## Na2HgTe2 in P21/m
AM05 results
electronic density of states near the Fermi level (within about 0.2 eV): 0.286 states/eV per atom

## rock-salt WC
DFT-PBEsol results
electronic density of states near the Fermi level (within about 0.2 eV): 0.518 states/eV per atom

## Mg₂Sc₆N in Fm3̄m
LAK results
remark: doubtful: it includes the strain energy of another functional's geometry
heat of formation: -0.47 eV atom⁻¹

## La₂ZnGe in Fm3̄m
mBEEF results
electronic density of states near the Fermi level (within about 0.2 eV): 0.671 states/eV per atom
average electron speed at the Fermi level: 3.776 10⁵ m/s